DFT results

1. C4H5O4NS (P-1): r2SCAN+rVV10 electron density of states mass 7.0 m_e, effective density of conduction states at 300 K 4.7e+20 per cm³, distance to the next conduction band 0.12 eV, hole mass 6.2 m_e, hole density of states mass 7.7 m_e, effective density of valence states at 300 K 5.4e+20 per cm³
2. Tl2TiCl5F (I4mm): r2SCAN+rVV10 electron density of states mass 2.4 m_e, effective density of conduction states at 300 K 9.1e+19 per cm³, distance to the next conduction band 0.33 eV, hole mass 0.71 m_e, hole density of states mass 0.70 m_e, effective density of valence states at 300 K 1.5e+19 per cm³
3. ordered Rb0.5Na0.5LaBr4 (P2/m): r2SCAN+rVV10 electron density of states mass 23 m_e, effective density of conduction states at 300 K 2.7e+21 per cm³, distance to the next conduction band 0.06 eV, hole mass 13 m_e, hole density of states mass 14 m_e, effective density of valence states at 300 K 1.3e+21 per cm³
4. C18H13N5 (P-1): r2SCAN+rVV10 electron density of states mass 7.1 m_e, effective density of conduction states at 300 K 4.7e+20 per cm³, distance to the next conduction band 0.02 eV, hole mass 17 m_e, hole density of states mass 11 m_e, effective density of valence states at 300 K 9.5e+20 per cm³